r2SCAN on HSE06 geometries run on indium gallium zinc oxide (P2/m), vacancy–vacancy complex (V_In–V_O), Ga and Zn ordered in rows, charge 0, spin 1/2, on the In site with 6 O at a mean 2.19 Å and the O site with 3 In and 1 Zn at a mean 2.12 Å, about Cs symmetry, nucleus: Ga with 5 O at 1.87 to 2.16 Å, 3.71 Å from the atom with the most spin, mean of 2 alike (remark: the isotropic part lacks core polarization; in a test radical the isotropic part was over 25% off the all-electron value) finished: isotropic hyperfine parameter a(⁶⁹Ga) = -6.74 MHz, Ga-69 dipolar hyperfine constant A_dip (A∥ = A_iso + 2A_dip) = 0.32 MHz
r2SCAN+rVV10 run on amorphous SiO2 with 4.1 Si-CH3 per nm², etch step (*O)3Si(CH3) + HF(g) + HF(g) → (*O)3SiF + CH4(g) + HF(g) (HF replacing CH3, with a second HF as the proton's relay), at the Si that starts bonded to O at 1.62, O at 1.64, O at 1.67 and C at 1.85 Å, whose 1.85 Å bond breaks, 1.45 nm² cell (remark: one patch of a glass that a learned potential made; one site of one small amorphous model; charges from the smooth valence density) finished: AIM atomic charge of the reacting Si at the TS geometry = 3.15 e, AIM atomic charge of the reacting C at the TS geometry = -0.66 e